First-principles data

Task: estimate the r2SCAN result for Hf1 S1 Se1 (space group No. 156).
Answer: formation energy -1.69 eV/atom

Task: estimate the r2SCAN result for Na2 O6 Ti1 U1 (space group No. 14).
Answer: calculated least direct gap 2.29 eV